| Crystal | Functional | Remark | Distance from O to the nearest Cr atom, charge state q = -1 [angstrom] | Bader partial charge on the O atom, cell charge -1 [e] | Overall spin moment when the charge is -2 [μ_B] | Distance from Cr to the nearest O atom, charge state q = -2 [angstrom] | Bader partial charge on the Cr atom, cell charge -2 [e] | Distance from O to the nearest Cr atom, charge state q = -2 [angstrom] |
|---|---|---|---|---|---|---|---|---|
| Cr on W's site beside O on Se's site in free-standing monolayer 2H-WSe2 | HSE06 | such sites, shapes and spins missed their lab check | 1.99 | -1.17 | 2 | 1.99 | 1.25 | 1.99 |